Q: What does r²SCAN+D3(BJ) give for InGa$_2$TeSe$_2$ (P3m1) (under biaxial strain of +1.2% in the (0001) plane)?
A: The a-axis lattice constant is 4.001 Å, the lattice parameter c is 24.70 Å, the ρ$_{calc}$ is 5.235 g/cm3, the average nearest-neighbor distance is 2.572 Å, the d$_{min}$(Te–first shell) is 2.642 Å and the distance from tellurium to the furthest atom in its first coordination sphere is 2.645 Å.

Q: What does r2SCAN meta-GGA give for the Ag-Ir compound AgIr$_7$ (P4/mmm) (under biaxial strain of -1.5% in the (110) plane)?
A: The a-axis lattice constant is 2.721 Å, the lattice parameter c is 15.47 Å, the ρ$_{calc}$ is 21.08 g/cm3, the average nearest-neighbor distance is 2.661 Å, the d$_{min}$(Ir–first shell) is 2.627 Å and the distance from iridium to the furthest atom in its first coordination sphere is 2.867 Å.

Q: What does r2SCAN meta-GGA give for Hg3ZnS2Te2 (Pmm2) (+2.4% biaxial strain in the (001) plane)?
A: The a-axis lattice constant is 4.410 Å, the lattice parameter b is 4.473 Å, the lattice parameter c is 11.79 Å, the ρ$_{calc}$ is 7.042 g/cm3, the average nearest-neighbor distance is 2.626 Å and the d$_{min}$(S–first shell) is 2.456 Å.

Q: What does r2SCAN meta-GGA give for LuNi$_2$Si$_2$ (lutetium nickel silicide) (I4/mmm)?
A: The a-axis lattice constant is 3.884 Å, the lattice parameter c is 9.448 Å, the ρ$_{calc}$ is 8.120 g/cm3, the average nearest-neighbor distance is 2.415 Å, the d$_{min}$(Lu–first shell) is 2.991 Å and the distance from lutetium to the furthest atom in its first coordination sphere is 3.058 Å.